Compound, Case, Theory, Remark, Solute energy relative to that at its most favourable site in bulk Ru (negative values indicate a segregation tendency) [eV]
interstitial H at the asymmetric 70° grain boundary (10 -6 -4 1)/(8 -6 -2 -9) in hcp Ru, "site ranked 2 of 112 from the most stable by a learned potential, 0.99 solute atoms per nm²", RPBE, not checked against measurements, -0.30